formula, case, functional, remark, "ε(0/-2) − E_VBM, In0.5Ga0.5As [eV]"
interstitial O near the interface of Al2O3 on cation-terminated In0.5Ga0.5As(001), "0.7 Å into the In0.5Ga0.5As from interface 2, the lower cation-terminated (001) face of In0.5Ga0.5As against Al2O3, bonded to 1 As + 1 In at charge +2, bonded to 1 Al + 1 Ga + 1 In at charge -2", TASK, one site in one model; includes a wider rearrangement of the stack; the defect moves or rebonds away from this site; a charge may be bound only by the small cell; its depth differs with its charge; the same calculation in HSE06 missed its lab check, 0.31